DFT results

DFT (r2SCAN) run on Zr6Ge2Al [P-62m] finished: density = 6.418 g/cm³, avg. NN distance r_NN = 2.830 Å, lattice parameter a = 7.480 Å, unit-cell parameter c = 3.842 Å, mean bond length between the Ge site and its 9 nearest neighbours = 2.918 Å
r²SCAN+rVV10 run on H2Pb2SOI2 [Cm] finished: density = 6.064 g/cm³, avg. NN distance r_NN = 1.950 Å, lattice parameter a = 13.87 Å, lattice parameter b = 4.233 Å, unit-cell parameter c = 8.128 Å, interaxial angle β in the conventional cell = 124.5 °
DFT (r2SCAN) run on NbW [Cmme, no. 67] finished: density = 13.66 g/cm³, avg. NN distance r_NN = 2.746 Å, lattice parameter a = 3.216 Å, lattice parameter b = 4.559 Å, unit-cell parameter c = 9.177 Å, smallest separation between any tungsten atom and another atom = 2.702 Å
DFT (r2SCAN) run on B3InP4 [P-4m2, no. 115] finished: density = 3.876 g/cm³, avg. NN distance r_NN = 2.065 Å, lattice parameter a = 3.376 Å, unit-cell parameter c = 10.19 Å, average first-shell bond length around the P site = 2.014 Å
DFT (r2SCAN) run on Ga4S4TeSe [Imm2] finished: density = 4.008 g/cm³, lattice parameter a = 6.920 Å, lattice parameter b = 7.110 Å, unit-cell parameter c = 10.33 Å, average nearest-neighbor distance around Te (CN = 2) = 2.555 Å, average nearest-neighbor distance around Se (CN = 2) = 2.359 Å
DFT (r2SCAN) run on BaGeInZn2 [Imm2, no. 44] finished: density = 6.439 g/cm³, avg. NN distance r_NN = 2.800 Å, lattice parameter a = 4.478 Å, lattice parameter b = 4.602 Å, unit-cell parameter c = 11.40 Å, average first-shell bond length around the Zn site = 2.711 Å
hybrid DFT (HSE06) run on Ga4SSn2Te [I-4, no. 82] finished: density = 5.089 g/cm³, avg. NN distance r_NN = 2.554 Å, lattice parameter a = 6.026 Å, unit-cell parameter c = 12.15 Å, average nearest-neighbor distance around Te (CN = 4) = 2.736 Å, average nearest-neighbor distance around S (CN = 4) = 2.488 Å
DFT (r2SCAN) run on LiRuZn2 [Fm-3m, no. 225] finished: density = 7.519 g/cm³, avg. NN distance r_NN = 2.578 Å, lattice parameter a = 5.953 Å, mean bond length between the Li site and its 8 nearest neighbours = 2.578 Å
DFT (r2SCAN) run on L12 CrNi3 finished: density = 8.620 g/cm³, avg. NN distance r_NN = 2.495 Å, lattice parameter a = 3.529 Å, mean bond length between the Ni site and its 12 nearest neighbours = 2.495 Å
DFT-PBEsol run on half-Heusler GePdZr finished: density = 7.937 g/cm³, avg. NN distance r_NN = 2.638 Å, lattice parameter a = 6.093 Å, mean bond length between the Ge site and its 4 nearest neighbours = 2.638 Å
DFT (r2SCAN) run on AsBaPRu2 [I4mm, no. 107] finished: density = 7.148 g/cm³, avg. NN distance r_NN = 2.559 Å, lattice parameter a = 4.090 Å, unit-cell parameter c = 12.37 Å, mean bond length between the Ru site and its 4 nearest neighbours = 2.365 Å
DFT (r2SCAN) run on Au4Sc [I4/m, no. 87] finished: density = 15.62 g/cm³, avg. NN distance r_NN = 2.886 Å, lattice parameter a = 6.611 Å, unit-cell parameter c = 4.053 Å, mean bond length between the Sc site and its 12 nearest neighbours = 2.918 Å
HSE06+D3 run on N [Immm] finished: density = 1.093 g/cm³, avg. NN distance r_NN = 1.102 Å, smallest separation between any nitrogen atom and another atom = 1.102 Å [expt.: N (solid): density 1.03 g/cm³ (solidified gas)]
DFT (r2SCAN) run on CuAu-I ordered In0.5Ga0.5As finished: density = 5.437 g/cm³, avg. NN distance r_NN = 2.518 Å, lattice parameter a = 4.152 Å, unit-cell parameter c = 5.923 Å, mean bond length between the As site and its 4 nearest neighbours = 2.552 Å
DFT (r2SCAN) run on rutile-type calcium dichloride finished: density = 2.154 g/cm³, avg. NN distance r_NN = 2.744 Å, lattice parameter a = 6.406 Å, unit-cell parameter c = 4.170 Å, smallest separation between any calcium atom and another atom = 2.744 Å [expt.: CaCl2 (Pnnm): density 2.15 g/cm³ (given as specific gravity)]
DFT (r2SCAN) run on N2Te [Fd-3m, no. 227] finished: density = 3.324 g/cm³, avg. NN distance r_NN = 1.848 Å, mean bond length between the Te site and its 4 nearest neighbours = 1.848 Å